Calculations on TiNb4C4(101) [#12] with r²SCAN yield an adsorption energy of whole NH3 in r2SCAN of -0.96 eV.
With r²SCAN, we obtain for the (100) surface of Ni2Ge [Pnma] an adsorption energy of whole NH3 in r2SCAN of -1.12 eV.
With r²SCAN, we obtain for ThMgPb(001) [#139] an adsorption energy of whole NH3 in r2SCAN of -0.94 eV.
With r²SCAN, we obtain for the (100) surface of Ce3AsS3 [P213] an adsorption energy of whole NH3 in r2SCAN of -0.92 eV.
With r²SCAN, we obtain for Sc2Ta2C3(0001) [#166] an adsorption energy of whole NH3 in r2SCAN of -1.00 eV.
With r²SCAN, we obtain for cubic SrFeO3(211) an adsorption energy of whole NH3 in r2SCAN of -0.82 eV.
Calculations on L21 Cu2TiAl(110) with r²SCAN yield an adsorption energy of whole NH3 in r2SCAN of -1.32 eV.
Calculations on the (0001) surface of SrCu [P63/mmc] with r²SCAN yield an adsorption energy of whole NH3 in r2SCAN of -0.60 eV.
With r²SCAN, we obtain for the (110) surface of GdC2 [I4/mmm] an adsorption energy of whole NH3 in r2SCAN of -0.70 eV.
With r²SCAN, we obtain for the (112) surface of Sr2Zn5Si3 [P4mm] an adsorption energy of whole NH3 in r2SCAN of -0.82 eV.
Calculations on Sc4In2O(001) [#139] with r²SCAN yield an adsorption energy of whole NH3 in r2SCAN of -1.19 eV.
Calculations on AgGeSiP3(001) [#8] with r²SCAN yield an adsorption energy of whole NH3 in r2SCAN of -0.76 eV.